First-principles data

compound & space group & case & theory & remark & conduction-band effective mass [m_e] \\
\hline
SnNa2MgTe4 & I-4 & - & r²SCAN & doubtful: it relaxed to a cell whose proportions differ from the given one's by over 8% & 0.80 \\
Al4In2As5Sb & P3m1 & biaxial ε∥ = +1%, (0001) plane & HSE & - & 0.11 \\
Bi2PbTe2Se2 & P2/m & -1.5% [100] uniaxial strain & rev-vdW-DF2 & doubtful: the gap is so narrow that the bands may be inverted & 0.13 \\
Bi3Mg4Rb & P4/mmm & - & GGA-PBEsol & - & 0.36 \\